When O-doped Σ3 (111)[1-10] symmetric tilt grain boundary of fcc Cu (most stable site, one solute atom per 0.66 nm²) is calculated with r²SCAN, the nearest Cu neighbor distance of the O solute is 1.95 Å, the Bader charge of the O solute is -1.16 e and the site volume of the O solute from Voronoi tessellation is 7.6 Å^3.